First-principles data

Task: estimate the HSE06 result for a neutral W-on-Al antisite in W5AlN6 (space group P3m1) (48-atom cell, from the pure elements) (remark: doubtful: it includes the strain energy of another functional's geometry).
Answer: energy of formation 2.41 eV

Q: What does PBEsol give for a neutral missing titanium atom in a sheet of GeTe$_{3}$Ti (30-atom cell, μ$_{i}$ = μ$_{i}$(pure element))?
A: The energy of formation is 2.56 eV.

Task: estimate the LDA result for a neutral missing magnesium atom (14-fold site) in intermetallic Mg$_{3}$ZrPd$_{4}$ (space group P4/mmm, no. 123) (32-atom cell, μ$_{i}$ = μ$_{i}$(pure element)) (remark: doubtful: it includes the strain energy of another functional's geometry).
Answer: energy of formation 2.78 eV

Task: estimate the r²SCAN+SOC result for a neutral tellurium self-interstitial in ordered Hg$_{0.4}$Zn$_{0.6}$Te (space group Cm, no. 8) (30-atom cell, μ$_{i}$ = μ$_{i}$(pure element)) (remark: doubtful: it includes the strain energy of another functional's geometry).
Answer: energy of formation 1.97 eV

Q: What does SevenNet-l3i5 (machine-learned potential) give for a neutral As-on-Sn antisite in CdSnAs2 (space group P-4m2) (32-atom cell, from the pure elements)?
A: The energy of formation is 0.75 eV.

Q: What does SevenNet-l3i5 (machine-learned potential) give for a neutral O vacancy (site 3 of 3) in Sc5CO5 (space group C2/m) (33-atom cell, from the pure elements)?
A: The energy of formation is 6.62 eV.

Task: estimate the HSE06 result for a neutral missing zinc atom (site 3 of 7) in intermetallic Au$_{3}$Zn$_{13}$ (space group Amm2, no. 38) (32-atom simulation cell, Au-rich chemical potentials) (remark: doubtful: it includes the strain energy of another functional's geometry).
Answer: energy of formation -0.01 eV

Q: What does PBEsol give for a neutral krypton interstitial defect in magnesium silicide Mg$_{3}$Si$_{2}$ (space group P4/mbm, no. 127) (40-atom simulation cell, Si-rich chemical potentials) (remark: doubtful)?
A: The energy of formation is 3.99 eV.

Q: What does r²SCAN give for a neutral missing francium atom in BBe$_{2}$F$_{2}$FrO$_{3}$ (space group R32, no. 155) (36-atom cell, μ$_{i}$ = μ$_{i}$(pure element))?
A: The energy of formation is 6.62 eV.

Q: What does PBEsol give for a neutral scandium self-interstitial in GeS$_{3}$Sc$_{6}$Se$_{2}$ (space group C2/m, no. 12) (36-atom cell, μ$_{i}$ = μ$_{i}$(pure element))?
A: The energy of formation is 4.28 eV.

Task: estimate the r²SCAN result for a neutral missing zirconium atom in intermetallic Zr$_{2}$TiNi$_{9}$ (space group P4/mmm, no. 123) (48-atom cell, μ$_{i}$ = μ$_{i}$(pure element)).
Answer: energy of formation 3.03 eV

Q: What does PBEsol give for a neutral arsenic-on-tantalum antisite (next to 4 As, 1 Nb, 4 P and 2 Ta) in As$_{5}$Nb$_{2}$P$_{3}$Ta$_{2}$ (space group Cm, no. 8) (36-atom cell, μ$_{i}$ = μ$_{i}$(pure element)) (remark: doubtful: it includes the strain energy of another functional's geometry)?
A: The energy of formation is 4.09 eV.

Q: What does r²SCAN give for a neutral missing aluminum atom (8-fold site) in intermetallic CaFe$_{2}$Al$_{3}$ (space group Cmcm, no. 63) (24-atom cell, μ$_{i}$ = μ$_{i}$(pure element)) (remark: doubtful: it includes the strain energy of another functional's geometry)?
A: The energy of formation is 2.33 eV.

Q: What does HSE06 give for a neutral missing lanthanum atom (3-fold site) in lanthanum phosphide La$_{3}$P$_{2}$ (space group R-3m, no. 166) (35-atom simulation cell, P-rich chemical potentials) (remark: doubtful: it includes the strain energy of another functional's geometry)?
A: The energy of formation is 0.58 eV.

Task: estimate the vdW-DF-cx result for a neutral Ba vacancy (next to 3 Ag) in Ba8AuAg3 (space group R-3m) (24-atom cell, from the pure elements) (remark: doubtful: it includes the strain energy of another functional's geometry).
Answer: energy of formation 1.70 eV

Q: What does vdW-DF-C09 give for a neutral gold self-interstitial in intermetallic Ni$_{3}$Au$_{2}$CuSn$_{6}$ (space group P-31m, no. 162) (36-atom cell, μ$_{i}$ = μ$_{i}$(pure element)) (remark: doubtful: it includes the strain energy of another functional's geometry)?
A: The energy of formation is 0.00 eV.